Calculated properties

LaPdSiGe [Amm2, #38] was studied in SCAN+rVV10 (remark: doubtful: it includes the strain energy of another functional's geometry), where its LaPdGe2–LaPdSi2 mixing energy (Cmcm endmembers as reference) equals 13.45 meV per atom.